{"formula": "Ti5Si", "sg": "R32", "xc": "r2SCAN", "ε2^inter(0.5 eV)": 40, "ε2^inter(0.75 eV)": 37, "ε2^inter(1 eV)": 41, "ε2^inter(1.25 eV)": 39, "ε2^inter(1.5 eV)": 32, "ε2^inter(2 eV)": 29}